{"formula": "rutile TiO2", "sg": "P42/mnm", "case": "(100) surface, 7.0 Å film", "xc": "DFT (PBE)", "γ_surf [J/m2]": 0.72, "experiment": "TiO2 (rutile, P42/mnm): mean surface energy 2.2 J/m² (calorimetry)"}
{"formula": "Cu2ZrWO6", "sg": "R-3", "case": "(11-20) surface, 10.4 Å film", "xc": "PET-OMAD-S (machine-learned potential)", "γ_surf [J/m2]": 0.87}
{"formula": "CaMgGe", "sg": "No. 216", "case": "(110) slab, 14.4 Å thick film", "xc": "DFT (PBE)", "γ_surf [J/m2]": 0.70}
{"formula": "Co3NiCu2", "sg": "C2/m", "case": "(100) surface, 4.1 Å film", "xc": "DFT (LDA)", "γ_surf [J/m2]": 2.72}
{"formula": "NbC", "sg": "No. 216", "case": "(110) slab, 5.1 Å thick film", "xc": "PET-MAD-S 1.6 (machine-learned potential)", "γ_surf [J/m2]": 2.20, "experiment": "NbC (Fm-3m): mean surface energy 2.35 J/m²"}
{"formula": "Au₂AgSn", "sg": "No. 187", "case": "(112̄0) slab, 4.2 Å thick film", "xc": "rev-vdW-DF2", "remark": "doubtful: it includes the strain energy of another functional's geometry", "γ_surf [J/m2]": 0.78}
{"formula": "ZrTiSi2", "sg": "P21/m", "case": "(010) surface, 3.7 Å film", "xc": "BLYP", "remark": "doubtful: it includes the strain energy of another functional's geometry", "γ_surf [J/m2]": 1.34}
{"formula": "NaCl-type NaI", "case": "(110) slab, 11.3 Å thick film", "xc": "vdW-DF-cx", "γ_surf [J/m2]": 0.31}